First-principles data

(110) Ag1 Al3 Cu2 surface [P2/m], 4.8 Å film
functional: PET-OMAD-S (machine-learned potential)
surface energy σ: 0.94 J/m2

(010) Al1 In1 N2 surface [Cm], 8.3 Å film
functional: GGA-PBEsol
surface energy σ: 1.73 J/m2

(110) zinc-blende gallium phosphide surface [F-43m], 5.8 Å film
functional: r²SCAN
remark: doubtful: it includes the strain energy of another functional's geometry
surface energy σ: 0.96 J/m2
measured: surface energy = 1.5 J/m² (single crystal, (110) face, indentation bend fracture)

(110) Hf1 N2 Zr1 surface [P4/mmm], 4.5 Å film
functional: GGA-PBEsol
surface energy σ: 1.70 J/m2

(10-10) wurtzite gallium nitride surface [P6<sub>3</sub>mc], 8.3 Å film
functional: GGA-PBE
remark: doubtful: it includes the strain energy of another functional's geometry
surface energy σ: 1.69 J/m2

(11-20) C4 Ge1 Si3 Sn2 surface [P3m1], 5.2 Å film
functional: PET-OMAD-S (machine-learned potential)
surface energy σ: 1.34 J/m2

ScGaO3 [R-3], (11-20) surface, 10.4 Å film
functional: GGA-PBE
surface energy σ: 1.24 J/m2

ilmenite CdSnO3 [R-3], (0001) surface, 9.9 Å film
functional: LDA
surface energy σ: 0.74 J/m2

HZO (HfZrO<sub>4</sub>) [Pmmn], (010) face, 7.1 Å film
functional: PET-OMat-S (machine-learned potential)
surface energy σ: 0.94 J/m2

(110) Pb1 S2 Sn1 surface [P4/mmm], 14.6 Å film
functional: r²SCAN
remark: doubtful: it includes the strain energy of another functional's geometry
surface energy σ: 0.23 J/m2

Pd2GeSi [Pmn21], (100) surface, 6.9 Å film
functional: PET-OMAD-S (machine-learned potential)
surface energy σ: 1.38 J/m2

(11-20) Cd2 S1 Te1 surface [R3m], 8.9 Å film
functional: GGA-PBEsol
remark: doubtful: it includes the strain energy of another functional's geometry
surface energy σ: 0.25 J/m2

Li2GeO3 [Cmc21], (100) surface, 9.7 Å film
functional: r²SCAN
surface energy σ: 0.66 J/m2

(11-20) Al1 B1 N2 surface [R3m], 7.2 Å film
functional: GGA-PBE
surface energy σ: 1.23 J/m2

(010) Bi3 S2 Sb1 Te4 surface [Cm], 8.4 Å film
functional: BLYP
remark: doubtful: it includes the strain energy of another functional's geometry
surface energy σ: 0.18 J/m2

(10-10) Pd3 Pt1 Te4 surface [P-3m1], 10.8 Å film
functional: GGA-PBE
remark: doubtful: it includes the strain energy of another functional's geometry
surface energy σ: 0.39 J/m2